Nb9Te4Se2 in C2/m
functional: r2SCAN+D3(BJ)
average distance from Te to its 5 nearest neighbors: 2.889 Å
average distance from Se to its 5 nearest neighbors: 2.701 Å

Ti3Te2Se in #12
functional: r2SCAN+D3(BJ)
average distance from Te to its 5 nearest neighbors: 2.803 Å
average distance from Se to its 5 nearest neighbors: 2.620 Å